Crystal & Symmetry & Method & Result \\
\hline
Sr2YSbO6 & R-3 & r2SCAN meta-GGA & Sb–O nearest-neighbor distance 1.99 Å; Y–O nearest-neighbor distance 2.22 Å; Sr–O nearest-neighbor distance 2.54 Å \\
orthorhombic Tl3HCl4 & #31 & r²SCAN+rVV10 & H–Cl nearest-neighbor distance 1.56 Å; Tl–Cl nearest-neighbor distance 2.84 Å \\
tetragonal Cs2CaGeI6 & #123 & r²SCAN+rVV10 & Ge–I nearest-neighbor distance 2.94 Å; Ca–I nearest-neighbor distance 3.00 Å; Cs–I nearest-neighbor distance 4.20 Å \\
triclinic Mn7V(PO4)12 & #1 & r²SCAN+U & P–O nearest-neighbor distance 1.51 Å; V–O nearest-neighbor distance 1.82 Å; Mn–O nearest-neighbor distance 1.84 Å \\